{"formula": "Mg6ZnAl", "sg": "C2/m", "case": "neutral Mg vacancy (next to 2 Al, 8 Mg and 2 Zn), 32-atom cell, from the pure elements", "xc": "HSE06", "remark": "doubtful: it includes the strain energy of another functional's geometry", "formation enthalpy [eV]": 0.75}
{"formula": "SnPd2", "sg": "P-62m", "case": "neutral Pd monovacancy (VPd) (12-fold site), 27-atom cell, Sn-rich", "xc": "r2SCAN", "formation enthalpy [eV]": 0.18}
{"formula": "Cu2SrGeS4", "sg": "P3_221", "case": "neutral S monovacancy (VS) (site 2 of 2), 24-atom cell, from the pure elements", "xc": "mBEEF", "remark": "doubtful: it includes the strain energy of another functional's geometry", "formation enthalpy [eV]": 2.00}
{"formula": "WVGeSi3", "sg": "Amm2", "case": "neutral antisite Ge on the Si sublattice (Ge_{Si}) (next to 3 Ge, 2 Si, 2 V and 3 W), 36-atom cell, from the pure elements", "xc": "HSE06", "remark": "doubtful: it includes the strain energy of another functional's geometry", "formation enthalpy [eV]": 0.61}
{"formula": "SnClBr", "sg": "Pnma", "case": "neutral antisite Br on the Cl sublattice (BrCl), 24-atom cell, from the pure elements", "xc": "HSE06", "remark": "doubtful: it includes the strain energy of another functional's geometry", "formation enthalpy [eV]": 0.39}
{"formula": "AuLaSi", "sg": "P6_3mc", "case": "neutral antisite Au on the Si sublattice (AuSi), 24-atom cell, from the pure elements", "xc": "PET-OMAD-S (machine-learned potential)", "formation enthalpy [eV]": 0.61}
{"formula": "Si-III", "case": "neutral interstitial H (H_{i}), 32-atom cell, from the pure elements", "xc": "PBEsol", "formation enthalpy [eV]": 0.47}
{"formula": "Cs2PdI2Br4", "sg": "I4/mmm", "case": "neutral I-on-Pd antisite, 36-atom cell, from the pure elements", "xc": "HSE06", "remark": "doubtful: it includes the strain energy of another functional's geometry", "formation enthalpy [eV]": 3.05}